First-principles data

- In₃PdRu₂Sc₃ in P6̄2m, No. 189, (101̄0) facet, 19.8 Å thick: MS-PBEl theoretical bandgap 0.00 eV
- Al₃MnY₃Ge₂ in P6̄2m, No. 189: r²SCAN (remark: not the ground state) formation enthalpy -0.72 eV per atom
- Pd₃Pt₃GeSi₂ in P3, No. 143: HSE06 N(E) within ~0.4 eV of EF 0.156 states/eV per atom
- Pd₄InSb₃ in Imm2, No. 44, (010) facet, 16.8 Å thick: MS-B86bl (remark: doubtful: it includes the strain energy of another functional's geometry) surface energy 1.09 J m⁻²
- PdV2S2Se4 in C2/m, sheet, 1 layer: PET-OMAD-S (machine-learned potential) (remark: doubtful: it includes the strain energy of another functional's geometry) formation enthalpy -0.62 eV per atom
- Ta2Nb5 in R-3m, (10-11) surface, 7.9 Å film: PET-MAD-S 1.6 (machine-learned potential) surface energy 2.63 J m⁻²
- InLiSi₂O₆ clinopyroxene, (001) facet, 5.1 Å thick: HSE12 ionization energy 7.36 eV
- PbBeSb₂ in I4̄2d, No. 122: HSE06 theoretical bandgap 0.00 eV
- Ni₆PdFe₃ in P2₁/m, No. 11, (010) facet, 8.1 Å thick: r²SCAN N(E) within ~0.2 eV of EF 0.732 states/eV per atom, spin polarization P close to the Fermi level -66.89 %, largest atomic spin magnetic moment 3.279 Bohr magnetons
- PuNiC2 in Amm2: HSE06 theoretical bandgap 0.00 eV
- IrMn₂N in P6̄m2, No. 187: MACE-MPA-0 (machine-learned potential) VRH shear modulus G 158.7 GPa, VRH Young's modulus 398.5 GPa, elastic modulus C11 450.1 GPa, elastic modulus C12 140.5 GPa, elastic modulus C13 159.1 GPa, elastic modulus C33 673.5 GPa
- Rh₆WMg in P4/mmm, No. 123, aluminum substitutional on magnesium, 1 of 4 replaced: vdW-DF2 N(E) within ~0.4 eV of EF 0.807 states/eV per atom
- Ga₃Ag₃Mg in R3̄, No. 148, (0001) facet, 10.4 Å thick: r²SCAN surface energy 0.99 J m⁻²
- Li2PtBr6 in P-31m: MACE-MPA-0+D3(BJ) (machine-learned potential) VRH shear modulus G 5.14 GPa, VRH Young's modulus 13.70 GPa, elastic modulus C11 41.27 GPa, elastic modulus C12 11.73 GPa, elastic modulus C13 3.56 GPa, elastic modulus C33 17.35 GPa
- Zn₁₀Co₂Y in C2/m, No. 12, neutral zinc antisite on the cobalt site, 26-atom host supercell, chemical potentials taken from the elemental phases: r2SCAN+rVV10 formation enthalpy -0.02 eV
- CuNiPd₆ in P4/mmm, No. 123, neutral nickel antisite on the palladium site (next to 2 Cu, 2 Ni and 8 Pd), cell size N_atoms = 32: r²SCAN (remark: doubtful: the cells may be in different spin or electronic states, so their differences needn't come from the stated change) maximum host-atom displacement 0.069 Å